First-principles data

When GeCr₂SiS₆ (R3) is calculated with revPBE (remark: not the ground state; doubtful), the electron band mass is 1.94 m_e. We ran DFT (r2SCAN) on In₅BN₆ (R3) and found that its electron band mass is 0.06 m_e. We ran DFT (r2SCAN) on ReO3-type WO₃ (uniaxial strain ∥ [110]: -3%, transverse dimensions constant) (remark: doubtful) and found that its electron band mass is 0.26 m_e. In experiments on unstrained WO3 (P21/c), the electron mass is 0.9 m_e (298 K, approximate value). We ran DFT-PBEsol on a 2D slab of MoSSe and found that its electron band mass is 0.61 m_e. We ran DFT-PBEsol on Mg2ZrO4 (Imma) (+1% uniaxial strain along [010]) and found that its electron band mass is 1.20 m_e. When clinopyroxene MgGeO₃ (C2/c) (pressurized to 4.5 GPa) is calculated with PBEsol+D3(BJ), the electron band mass is 0.34 m_e. We ran DFT-PBE on LiAsP3O10H (C2) and found that its electron band mass is 0.85 m_e. When CuCrO2 (C2/m) (+0.5% biaxial strain in the (001) plane) is calculated with DFT-PBEsol, the electron band mass is 0.88 m_e. When Zr₃SiO₈ (P4/mmm) is calculated with DFT (LDA), the electron band mass is 0.32 m_e. We ran rVV10 on Al2AsSb (P-4m2) (-3% uniaxial strain along [100]) and found that its electron band mass is 0.13 m_e. When TiLu₂MgO₆ (P4/mmm) is calculated with DFT-PBEsol (remark: doubtful), the electron band mass is 0.55 m_e. We ran DFT-PBEsol on pre-perovskite TiPbO₃ (+3% (001) biaxial strain, out-of-plane dimension fixed) and found that its electron band mass is 1.02 m_e.